Simulation summary

compound; system; functional; remark; result
bulk Ge (Fd-3m) containing In_Ge defects at a site fraction of 0.463% (2.0×10²⁰ cm⁻³); periodic neutral impurities, r2SCAN lattice of the undoped host, spin-orbit coupling neglected, conduction band minimum taken at the L point; TASK on r2SCAN geometries; not checked against measurements; "energy shift of the top of the valence band on doping, with the cores of the host atoms lined up 0.050 eV; band-unfolding weight of the VBM state 96 %; In share of the VB edge 1.4 %; host-core-aligned shift of the conduction band minimum (CBM) with doping 0.022 eV; fraction of spectral weight preserved at the conduction band edge 99 %; projection of the CBM state onto In 0.2 %"
GaN (hexagonal, P63mc) with 6.25% Ge occupancy on the Ga site (2.7×10²¹ cm⁻³); periodically repeated neutral dopants, lattice constants fixed at the undoped r2SCAN values, no SOC; HSE06 on r2SCAN geometries; not checked against measurements; "energy shift of the top of the valence band on doping, with the cores of the host atoms lined up -0.080 eV; band-unfolding weight of the VBM state 92 %; Ge share of the VB edge 0.3 %; host-core-aligned shift of the conduction band minimum (CBM) with doping -0.474 eV; fraction of spectral weight preserved at the conduction band edge 94 %; projection of the CBM state onto Ge 7.6 %"